DFT results

Pt2GeSi (P21/m), (010) surface, 3.7 Å film
functional: GGA-PBE
electronic DOS in a window of about ±0.2 eV centered on the Fermi energy: 0.608 states/eV per atom

Cu, (110)-oriented surface, 6.3 Å thick
functional: GGA-PBEsol
electronic DOS in a window of about ±0.2 eV centered on the Fermi energy: 0.282 states/eV per atom